First-principles data

* orthorhombic Hf$_{0.5}$Zr$_{0.5}$O$_2$ thin film between (111)-oriented TiN electrodes, with 5.6 additional oxygen atoms per square nanometer, added N atom (bonded to 3 Ti at 2.08 to 2.26 Å and 2 Hf at 2.09 to 2.25 Å; 1.5 Å outside the electrode's outer plane that the polarization points towards) at N on O's site (1.5 Å outside the electrode's outer plane that the polarization points towards) in a stack: LAK ΔSCF on r²SCAN geometries (remark: atoms' shifts narrowly missed their lab check; one small model of the interface; the oxide has a head-to-head domain wall) N 1s BE (vs. E$_F$, calibrated to one measured line) 397.19 eV, E$_B$(N 1s) − mean E$_B$(N 1s, defect-free electrode interior) 0.29 eV
* a free-standing (0001) film of 7 cation layers cut from α (corundum, R-3c) Al2O3, indexed on a 4.8 × 4.8 × 13.0 Å cell, 2×2 cell, bare, doped with 1 La for Al per 78 Å² cell, dopants in the second cation layer: r²SCAN+rVV10 (remark: not checked against measurements; the k-mesh can miss a band edge) dopant-side surface ionization potential 4.71 eV, IE (face away from the dopants) 5.75 eV, electron affinity (EA) at the face closest to the dopants 0.77 eV, electron affinity (E$_{vac}$ − E$_C$), far face 1.81 eV, calculated energy band gap (counting any surface states) 3.9 eV